Computed values

Compound & Space group & Case & Functional & Remark & Result \\
\hline
substitutional O on the N site at the 180° domain wall lying in the (21$\bar{3}$0) plane of wurtzite GaN & - & kinked IDB*, kink spacing 2½ cells, migrating by kink motion, charge state +1, one defect per 87 Å² of wall & r2SCAN+rVV10 & not checked against measurements & domain-wall motion barrier without the defect, for the same wall area 1.138 eV \\
β-Si$_{3}$N$_{4}$(0001) functionalized with 6.0 NH$_{2}$ and 6.0 NH per square nanometer & - & reaction N-SiH2I* + H → N-SiH2* + HI (ligand's removal by a hydrogen atom; following N-H* + SiH2I2 → N-SiH2I* + HI; the grafted Si is bonded to one NH of the surface), in-plane supercell area of 1.50 nm² & transition-state theory on RPBE//r2SCAN+rVV10 & not checked against measurements; the products lie above the transition state; the saddle may be that of another motion & log10(r/s⁻¹) per free site from the gas at 1 Torr and 100 °C 5.3; log10(r/s⁻¹) per free site from the gas at 1 Torr and 200 °C 5.5; log10(r/s⁻¹) per free site from the gas at 1 Torr and 300 °C 5.6 \\
bare Cu(111) versus amorphous HfO2 with 6.7 OH per nm² & - & initial uptake of trimethylaluminium with no inhibitor, precursor at 10 Pa & transition-state theory on rev-vdW-DF2//r2SCAN+rVV10 (no better than guessing on published processes) & this method missed its lab check on sticking probabilities; first steps on ideal surfaces, not a film's selectivity; one patch of a glass that a learned potential made; the limits are for a further step that takes 1 s or no time; this approach missed its lab check on selectivity; uptake on Cu(111) may be too high & log10 uptake-rate ratio, Cu(111) over HfO$_{2}$, at 150 °C (lower bound) -7.6; log10 uptake-rate ratio, Cu(111) over HfO$_{2}$, at 250 °C (lower bound) -7.1; log10 uptake-rate ratio, Cu(111) over HfO$_{2}$, at 350 °C (lower bound) -6.6; orders of magnitude by which uptake on Cu(111) is faster than on HfO$_{2}$ at 150 °C, upper limit 0.0; orders of magnitude by which uptake on Cu(111) is faster than on HfO$_{2}$ at 250 °C, upper limit -0.1; orders of magnitude by which uptake on Cu(111) is faster than on HfO$_{2}$ at 350 °C, upper limit -0.5 \\
gaseous Ni(CO)2(CNMe) & - & name: dicarbonyl(methyl isocyanide)nickel & B2GP-PLYP-D3(BJ)//ωB97X-D3(BJ) & not checked against measurements; the double hybrid and the other functionals disagree & adiabatic ionization energy (AIE) 8.51 eV \\
diamond cubic Si & Fd-3m & Fe on Si's site, charge +1, spin 3/2, about Cs symmetry, nucleus: Si with 3 Si at 2.35 Å and 1 Fe at 2.43 Å, 2.43 Å from the atom with the most spin & r2SCAN on HSE06 geometries & not fully relaxed; another electronic state than HSE06's; may be spin-contaminated; sensitive to the k-mesh; rough, as it's sensitive to the k-mesh; the isotropic part lacks core polarization & isotropic HFCC of ²⁹Si 9.56 MHz; anisotropic part b of the silicon-29 hyperfine interaction (where A∥ = a + 2b) 1.88 MHz \\
*SiFN(CH$_{3}$)$_{2}$ → *SiN(CH$_{3}$)$_{2}$ + *F on the Ni/Si-terminated NiSi(111) facet & - & - & optB88-vdW//rev-vdW-DF2 & not checked against measurements; the surface itself rearranges & Δ$_{r}$E for separately adsorbed species -0.16 eV \\
anatase-type TiO$_{2}$ doped with 1 Ti-site P and 1 O-site N per 8 formula units & - & energetically preferred among sampled configurations, mechanically free, P1 structure & r2SCAN+rVV10 & not checked against measurements & average bond length d$_{av}$ of Ti 1.929 Å; Ti effective coordination number 5.4; average bond length d$_{av}$ of P 1.570 Å; P effective coordination number 4 \\
elemental silver & Fm$\bar{3}$m & freestanding nanowire (growth direction [110], diameter 2.04 nm), temperature 300 K, axial current flow, 55 atoms in the 1D unit cell & PBEsol on rescaled r2SCAN geometries & not checked against measurements; the k-mesh may miscount a channel & ballistic conductance at -0.2 eV relative to the Fermi level 35.8 G₀; ballistic conductance at -0.1 eV relative to the Fermi level 36.7 G₀; ballistic conductance at +0.1 eV relative to the Fermi level 35.0 G₀; ballistic conductance at +0.2 eV relative to the Fermi level 32.9 G₀ \\
In-Ga-O in the amorphous phase (In:Ga at. ratio 1:1) & - & O atom (bonded to 2 In and 1 Ga at 1.85 to 2.12 Å), defect-free, melt-quenched sample 1 & r²SCAN & such values missed their lab check; a learned potential made the glass & ¹⁷O C_Q 6.12 MHz; quadrupolar asymmetry parameter η$_{Q}$ 0.37 \\
gas-phase dissociative electron attachment e⁻ + Te(vinyl)2 → Te(vinyl)⁻ + C2H3 & - & - & r2SCAN-D4//ωB97X-D3(BJ) & not checked against measurements & thermodynamic threshold energy at 0 K 0.51 eV \\
tBuCOOH adsorbed on hydroxylated monoclinic ZrO2(-111), with 4.5 bridging OH per nm² & - & coverage 0.75 per nm², reacted: split into C5H9O2 (on Zr) and H (on O), 1 O-H bond opened & RPBE-D3//r2SCAN+rVV10 & not checked against measurements; other products may be lower & energy of reactive adsorption from the gas phase, negative for exothermic adsorption -1.27 eV \\
an isolated pair of neutral Mg and Ba atoms & - & lowest electronic state found, relative to the separate atoms & scalar-relativistic CCSD(T) & not checked against measurements; less sure, as one determinant describes the pair poorly & two-body interaction energy at 0.45 Å separation 1676.1 eV; two-body interaction energy at 3.25 Å separation 0.439 eV; two-body interaction energy at 3.5 Å separation 0.185 eV \\
bare rutile-phase TiO$_{2}$(110) slab & - & etch step Cl2(g) → Cl (on 1 O) + Cl (on 1 Ti) (Cl2 breaking its Cl-Cl bond), surface area of 1.15 nm² per cell & RPBE//r2SCAN+rVV10 & not checked against measurements; sensitive to the slab's thickness & E$_{a}$ from the adsorbed state 0.85 eV; transition-state energy relative to the separated reactants 1.10 eV; E$_{b}$,rev 0.88 eV; overall energy barrier (largest energy rise from any state to any later state) 1.10 eV \\
clean (0001) surface of Ru & - & reaction ZnEt2 → ZnEt* + Et* (dissociative adsorption), A = 1.01 nm² per surface cell & r2SCAN+rVV10 & - & zero-point correction to ΔE$_{rxn}$, from the separated reactants to the product -0.04 eV \\
4H polytype of SiC (P6₃mc) in which tin occupies 0.781% of the silicon sites (3.8×10²⁰ dopants per cm³) & - & neutral dopants periodically arranged on hexagonal sites (4 C neighbors, symmetry 3m), undoped lattice constants from r2SCAN, SOC omitted & TASK on r2SCAN geometries & not checked against measurements; another form is close in energy, and other methods may prefer it & electron–dopant coupling strength (RMS matrix element × cell volume, Δk = 1.18 Å⁻¹, 0.00 eV from the CB edge) 8 eV Å³ \\
InGaZnO$_{4}$ with an amorphous structure & - & In atom (bonded to 6 O; 3.95 Å from the defect) at an O vacancy holding one H (charge +1; as H on metal; the missing O was bonded to 1 In, 1 Ga and 2 Zn; nearest metals Ga at 1.9 Å, In at 2.3 Å, Zn at 2.6 Å, Zn at 3.1 Å and In at 3.6 Å) & r²SCAN & such values missed their lab check, which had only other elements; a learned potential made the glass; includes a lasting rearrangement of the glass & ¹¹⁵In C_Q 104 MHz; quadrupolar asymmetry parameter η$_{Q}$ 0.29 \\